Calculated properties

At the one-shot HSE06 on r²SCAN+rVV10 orbitals and geometries level, a vacuum-separated HfO2 (001) slab containing 6 cation layers and constructed from the monoclinic structure (space group P21/c) (HCl coverage of 2 per 26 Å² on each side) (remark: not checked against measurements; sensitive to the arrangement of H; the k-mesh can miss a band edge) shows an ionisation energy (mean of both faces) of 8.76 eV, an electron affinity referenced to the mean vacuum level of the two surfaces of 3.84 eV and a theoretical energy gap (counting any surface states) of 4.92 eV.
At the ωB97M-V//r²SCAN+rVV10 with a CCSD(T) cluster correction level, the reaction O-H* + SiMe2(nBu)(NMe2) → O-SiMe2(nBu)* + HNMe2 (SiMe2(nBu)(NMe2) = butyl(dimethylamino)dimethylsilane) on methylated amorphous SiO2 with 2.8 Si-CH3/nm² and 1.4 OH/nm² (model of SiOCH) (1.45 nm² supercell) (remark: r2SCAN+rVV10 missed its lab check on barriers; one patch of a glass that a learned potential made; the slab may have a lower form) shows an energy of the transition state with respect to the separated reactants of -0.53 eV.
At the r²SCAN level, a TiN(001)/a-Ta2O5/TiN(001) stack with 5.2 additional O atoms per nm² (at interface 1) (remark: one small model of the interface; the same calculation in HSE06 failed its lab check) shows an E_CBM(oxide) − EF of 1.09 eV.
According to rev-vdW-DF2//r²SCAN+rVV10, the reaction Si3H8(g) → SiH(SiH3)2* + H* (dissociative adsorption) at neighbouring atoms of two dimers in one row (bare Ge and bare Ge) on bare Ge(001)-2×1 surface (2.56 nm² surface cell) (remark: r2SCAN+rVV10 missed its lab check on barriers) has a surface reaction barrier from the adsorbed reactant, E_act of 0.60 eV, an ETS − E(separated reactants) of -0.03 eV, an activation energy for the back reaction of 1.38 eV and an Ea,overall (largest energy increase from any state to a later one) of 0.60 eV.